First-principles data

Formula & Symmetry & System & Method & Remark & Result \\
\hline
trigonal TiSiC2 & P3m1, No. 156 & substitutional Al impurity at the Si site (AlSi) (site 1 of 2), 1 in 8 & GGA-PBE & doubtful: the moment doesn't fit the electron count, so bands are partly filled on this k-mesh & net spin magnetization integrated over the cell 0.678 μB; maximum spin magnetic moment on a single atom 0.034 μB \\
monoclinic PbSi5C6 & Cm, No. 8 & substitutional P impurity at the Si site (PSi) (site 3 of 5), 1 in 10 & GGA-PBEsol & - & cell parameter a 16.54 Å; b-axis length 3.171 Å; lattice constant c 5.514 Å; average bond length at the dopant site (4 nearest neighbors) 1.880 Å; ΔV_atom/V_atom -0.739 % \\
hexagonal Hf5Si3N & P6_3/mcm, No. 193 & substitutional Zr impurity at the Hf site (ZrHf) (8-fold site), 1 in 20 & GGA-PBE & - & substitution energy -0.09 eV \\
trigonal Ga4TeSe2S & P3m1, No. 156 & neutral native Ga interstitial (Ga(i)), 32-atom cell, from the pure elements & PET-OMat-S (machine-learned potential) & doubtful: it includes the strain energy of another functional's geometry & energy of formation 1.23 eV \\